First-principles data

Ca3MoN3 [Cmcm] | r²SCAN | magnetic moment per atom: 0.00 Bohr magnetons per atom
Ba2PtRhN2 [No. 47] | r²SCAN (remark: metallic, and in good metals electrons carry most of the heat) | bulk/shear modulus ratio: 2.32 | compressional wave velocity: 4.45 km/s | shear sound velocity: 2.33 km/s | vm: 2.60 km/s | Debye characteristic temperature: 282 K | minimum lattice thermal conductivity κ_min: 0.67 W/(m·K)
Nb3CrGa2C2 [No. 156] | r²SCAN | Nb 4d electron count per atom (filled states): 4.1 | band center ε_4d − EF of occupied Nb states: -3.26 eV | Cr 3d electron count per atom (filled states): 4.9 | band center ε_3d − EF of occupied Cr states: -2.49 eV | Ga 4s electron count per atom (filled states): 1.1 | band center ε_4s − EF of occupied Ga states: -6.37 eV
Ag4(SO4)Te [No. 198] | r²SCAN | bulk/shear modulus ratio: 2.74 | compressional wave velocity: 3.16 km/s | shear sound velocity: 1.57 km/s | vm: 1.76 km/s | Debye characteristic temperature: 205 K | minimum lattice thermal conductivity κ_min: 0.54 W/(m·K)